## GaAl4P5 in I-4m2
HLE16 results
hole effective mass m_h* harmonically averaged over directions: 0.388 m₀

## RbKSe in F-43m
DFT-PBEsol results
remark: doubtful
hole effective mass m_h* harmonically averaged over directions: 2.538 m₀

## NaAlPb2O6 in R3
rev-vdW-DF2+U results
remark: doubtful
hole effective mass m_h* harmonically averaged over directions: 3.075 m₀

## NaTaAs2 in I-42d
rSCAN results
hole effective mass m_h* harmonically averaged over directions: 0.633 m₀

## InHfF5 in Imm2
DFT-PBEsol results
hole effective mass m_h* harmonically averaged over directions: 1.117 m₀

## In4GaN5 in Immm
DFT-r2SCAN results
hole effective mass m_h* harmonically averaged over directions: 0.575 m₀

## cesium bromodichloride in R-3m
DFT (LDA) results
hole effective mass m_h* harmonically averaged over directions: 1.546 m₀
G_VRH: 10.28 GPa
E_VRH: 26.72 GPa
elastic constant C11: 40.27 GPa
elastic constant C12: 16.83 GPa

## Al2TeSe4 in I4/m
DFT-PBEsol results
hole effective mass m_h* harmonically averaged over directions: 0.869 m₀
G_VRH: 22.03 GPa
E_VRH: 50.61 GPa
elastic constant C11: 51.61 GPa
elastic constant C12: -4.33 GPa
elastic constant C13: 12.24 GPa

## ZrSn2Se6 in P-3m1
DFT (LDA) results
remark: doubtful: the gap is so narrow that the bands may be inverted
hole effective mass m_h* harmonically averaged over directions: 0.262 m₀

## CdAl4As4Te in R3m
DFT-r2SCAN results
hole effective mass m_h* harmonically averaged over directions: 0.390 m₀

## SnGe2SiTe8 in P-4
TASK results
hole effective mass m_h* harmonically averaged over directions: 0.399 m₀

## SrCaAlTaO6 in F-43m
DFT (LDA) results
remark: doubtful
hole effective mass m_h* harmonically averaged over directions: 1.103 m₀

## Ag2HfWO6 in R-3
r2SCAN+D3(BJ) results
hole effective mass m_h* harmonically averaged over directions: 2.029 m₀

## Al2B4As3PSb2 in Cm
DFT-r2SCAN results
hole effective mass m_h* harmonically averaged over directions: 0.251 m₀
highest zone-center phonon frequency of the computed cell: 666.3 cm-1
energy of mixing ΔE_mix (reference states: AlB2P2Sb and AlB2As2Sb, both in space group P3m1): -22.15 meV atom⁻¹

## HgSn2ZnS4 in C2/m
DFT-r2SCAN results
hole effective mass m_h* harmonically averaged over directions: 0.339 m₀

## Ba4N2HCl in R-3m
DFT-r2SCAN results
hole effective mass m_h* harmonically averaged over directions: 1.586 m₀

## MgZnCdHgSe4 in I-4
MS-PBEl results
hole effective mass m_h* harmonically averaged over directions: 0.254 m₀
energy of mixing ΔE_mix (reference states: Mg2CdHgSe4 and Zn2CdHgSe4, both in space group I-42m): 0.844 meV atom⁻¹

## Na2ZnSiS4 in I-4
DFT-r2SCAN results
remark: doubtful
hole effective mass m_h* harmonically averaged over directions: 1.774 m₀

## Be4SeTe3 in P-4m2
DFT-r2SCAN results
hole effective mass m_h* harmonically averaged over directions: 0.316 m₀

## CsKNa2Se2 in P4mm
DFT-r2SCAN results
hole effective mass m_h* harmonically averaged over directions: 1.245 m₀

## Rb2ZrClI5 in I4mm
r2SCAN+rVV10+SOC results
hole effective mass m_h* harmonically averaged over directions: 0.610 m₀

## RbKCaSnO4 in P2/m
r2SCAN+D3(BJ) results
remark: doubtful
hole effective mass m_h* harmonically averaged over directions: 1.426 m₀

## Zn3Al2S5Se in R3
DFT-PBEsol results
hole effective mass m_h* harmonically averaged over directions: 1.107 m₀
G_VRH: 27.27 GPa
E_VRH: 69.56 GPa
elastic constant C11: 81.57 GPa
elastic constant C12: 32.53 GPa

## Pb3Zn2S5 in C2/m
DFT-PBEsol results
hole effective mass m_h* harmonically averaged over directions: 0.255 m₀
G_VRH: 17.77 GPa
E_VRH: 45.30 GPa
Poisson's ratio ν_H in the Hill approximation: 0.275
polycrystalline longitudinal sound velocity: 3.025 km/s

## NaLaHfO4 in P4/nmm
DFT-PBEsol results
remark: doubtful
hole effective mass m_h* harmonically averaged over directions: 6.124 m₀

## GaAl3SbAs3 in Pmm2
DFT-r2SCAN results
remark: doubtful
hole effective mass m_h* harmonically averaged over directions: 0.330 m₀

## HfSe2Br2 in P-1
rVV10 results
hole effective mass m_h* harmonically averaged over directions: 1.331 m₀
G_VRH: 14.18 GPa
E_VRH: 36.05 GPa
highest zone-center phonon frequency of the computed cell: 292.0 cm-1
Poisson's ratio ν_H in the Hill approximation: 0.271

## ZnGa2S2Te2 in P1
DFT-PBEsol results
remark: doubtful
hole effective mass m_h* harmonically averaged over directions: 0.297 m₀

## In2Ga4PAs5 in Pmm2
AM05 results
remark: doubtful: the gap is so narrow that the bands may be inverted
hole effective mass m_h* harmonically averaged over directions: 0.052 m₀

## Mg3SSeTe in Cm
DFT-r2SCAN results
hole effective mass m_h* harmonically averaged over directions: 0.700 m₀

## GaAlSTe2 in Cc
DFT-PBEsol results
hole effective mass m_h* harmonically averaged over directions: 0.419 m₀
G_VRH: 17.01 GPa
E_VRH: 41.63 GPa
highest zone-center phonon frequency of the computed cell: 453.4 cm-1
Poisson's ratio ν_H in the Hill approximation: 0.224
polycrystalline longitudinal sound velocity: 3.251 km/s

## AlGaS5 in I-4
TM results
remark: doubtful
hole effective mass m_h* harmonically averaged over directions: 0.764 m₀